compound  symmetry  case  method  remark  result
uncovered (110) face of tungsten  -  surface W atom (bonded to H and 10 W, and to Si of the adsorbate; 0.1 Å above the adsorbate-free surface's top heavy atom; one of 2 alike) beside the adsorbed product of the step SiH2Cl2 → SiH2Cl* + Cl*, 0.88 nm⁻² coverage  r2SCAN on r2SCAN+rVV10 geometries  the product may have lower forms  net Bader charge of the tungsten atom in the ground state 0.14 e; W Bader charge (core-hole state, incl. hole charge) -0.50 e
2H-WSe2  P63/mmc, hexagonal  Ti-on-W substitution, 2H polytype, at the measured lattice, charge -2, atom: W with 6 Se at 2.52 to 2.53 Å, 3.3 Å from the defect  r²SCAN  -  net Bader charge on W in the ground state 1.05 e; shift in the QTAIM atomic charge of W from its value in the defect-free crystal -0.03 e